Calculated properties

r2SCAN+rVV10 run on tetragonal (P42/nmc) phase of ZrO2 doped with Sr on 3.12% of cation sites, with 1.56% of the O sites vacant for charge compensation, Zr31SrO63 SQS supercell, one configuration, matched to the polar phase's (111) plane at 0% biaxial strain, own lowest-energy orientation finished: density (ρ) = 6.000 g/cm3, effective polar optical phonon frequency = 204 cm-1
rev-vdW-DF2 run on solid Ga(MeCN)Cl3, molecular crystal, space group P21/c finished: D_calc = 1.969 g/cm3, lattice repeat distance along the unique axis = 9.130 Å, frequency of the lowest optical mode at the Γ point = 14 cm-1
r2SCAN+rVV10 run on P42/nmc tetragonal ZrO2 containing 3.12% strontium and 3.12% tungsten on the metal sites, 0 GPa, Zr30SrWO64 quasirandom supercell, single configuration finished: density (ρ) = 6.155 g/cm3, effective polar optical phonon frequency = 217 cm-1
r2SCAN+rVV10 run on O-deficient, La-doped monoclinic HfO2 (P21/c), 6.25% of cation sites holding La and 1.56% of O sites empty for charge neutrality, Hf30La2O63 SQS supercell, one configuration, matched to the polar phase's (001) plane at -3% biaxial strain, own lowest-energy orientation finished: density (ρ) = 10.328 g/cm3, effective polar optical phonon frequency = 353 cm-1